Experiment gives Mg3Sb2 (P-3m1) a band gap of 0.82 eV (α, 298 K). Within DFT-HSE06, anti-La2O3-type Mg3Sb2 is found to have a calculated energy band gap of 0.6 eV.
Within DFT-HSE06, lutetium nickel arsenide (LuNiAs) (space group F-43m) is found to have a calculated energy band gap of 0.7 eV.
BaRh2Ge4S6 (space group Pbca) was studied in DFT-HSE06, where its calculated energy band gap equals 2.1 eV.
La4AuO4I3 (space group Amm2) was studied in DFT-HSE06, where its calculated energy band gap equals 3.2 eV.
Within DFT-HSE06, CaHg2B6O12 (space group C2) is found to have a calculated energy band gap of 5.1 eV.
BaHS(BH4) (space group Cm) was studied in r2SCAN+rVV10, where its calculated energy band gap equals 4.3 eV.
lithium scandium selenide (LiScSe2) (space group R-3m) (start: r²SCAN) was studied in GW (G0W0@r2SCAN), where its calculated energy band gap equals 2.6 eV.
Experiment gives HfOsAs (P-62m) a band gap of 0 eV (C22 (Fe2P type), a metal, no gap). hafnium osmium arsenide (HfOsAs) (space group P-62m) was studied in DFT-r2SCAN, where its calculated energy band gap equals 0.0 eV.
Within DFT-HSE06, mercury gallium fluoride (HgGaF4) (space group P-1) is found to have a calculated energy band gap of 4.2 eV.
Within DFT-HSE06, actinium zinc oxide (Ac2ZnO4) (space group I4/mmm) is found to have a calculated energy band gap of 2.4 eV.
Measurements on ZnSe (F-43m) find a band gap of 2.82 eV. Within DFT-HSE06, zinc selenide (ZnSe) is found to have a calculated energy band gap of 2.4 eV.
K2BaSiTe4 (space group I-42m) was studied in G0W0 with spin-orbit coupling, where its calculated energy band gap equals 2.4 eV.